First-principles data

Crystal  Case  Method  Remark  Closest nonbonded contact between adsorbate C and surface H [Å]  Largest change in C-F bond length on adsorption [Å]
CF2 adsorbed on 4H-SiC(000-1), with one H on each top C atom  coverage 1.02 per nm², intact  r2SCAN+rVV10  at best metastable, as a reacted form is lower in r2SCAN+rVV10  2.36  0.002